Simulation summary

With r2SCAN, we obtain for TaAu6Ni2 in C2/m (on the lattice of TaPt6Ni2) a mean distance to the nearest neighbour of 2.668 Å and a mean distance from the Au site to its 12 nearest neighbours of 2.746 Å. Calculations on Cu3AuS2 in R32 (+1.5% uniaxial strain along [0001]) with r2SCAN yield a hole mass (harmonic mean over directions) of 1.516 m_e, an energy relative to the unstrained cell of 0.563 meV/atom and a uniaxial stress, positive in tension of 0.725 GPa. Calculations on MgCd4S2Se3 in R3m with PBEsol yield a calculated band gap of 0.79 eV. With r2SCAN+rVV10, we obtain for monoclinic O₄Ru in C2/c (ε_biax = +1% in the (001) plane) a mean electron effective mass of 2.30 m_e.